PET-MAD-S 1.6 (machine-learned potential) run on hexagonal NbB₂, -2% [112̄0] uniaxial strain finished: frequency of the lowest Γ-point optical mode (negative values denote imaginary frequencies) = 402.7 cm^-1